First-principles data

When the Σ = 5 (210) symmetric tilt boundary about [001] in fcc copper decorated with substitutional antimony (coverage of 1 Sb per 0.14 nm² of grain boundary, loaded in tension perpendicular to the boundary at 0 K without Poisson contraction, 30-site bicrystal supercell with a smallest lateral dimension of 3.6 Å and boundaries separated by 12 Å, strain referenced to the pristine bicrystal's length) is calculated with r2SCAN, the distance between the Cu-Cu neighbours that the load stretches most (at the highest stress) is 3.26 Å, the radius of the largest void, to the nearest nucleus (at the highest stress) is 2.3 Å and the largest lateral slip between neighbouring atoms (at the highest stress) is 0.1 Å.